Calculated properties

When NdPdBi (space group No. 216) is calculated with r2SCAN, the optical dielectric constant calculated with r2SCAN is 19.95.
When BaNiO3 (space group P63cm) is calculated with r2SCAN, the optical dielectric constant calculated with r2SCAN is 5.57.